We ran vdW-DF2 on the (010) surface of VMo2 [Cmcm] (13.0 Å film) and found that its E_vac − E_F is 4.7 eV.